Simulation summary

r2SCAN gives Mg impurity at the Σ7 (321)[-111] symmetric tilt grain boundary of face-centered cubic Cu (area per solute atom of 0.96 nm²) (remark: only its sign was checked against measurements) a Rice-Wang change in the work of separation per solute atom (negative if embrittling) (solute at its most stable site on either fracture surface) of -0.22 eV and a change in the work of separation per area (solute at its most stable site on either fracture surface) of -0.04 J/m². PBEsol gives grain-boundary Zn in bcc Mo, S3 (112)[1-10] symmetric tilt boundary (area per solute atom of 0.73 nm²) (remark: only its sign in r2SCAN was checked against measurements) a Rice-Wang change in the work of separation per solute atom (negative if embrittling) (solute at its most stable site on either fracture surface) of -1.04 eV.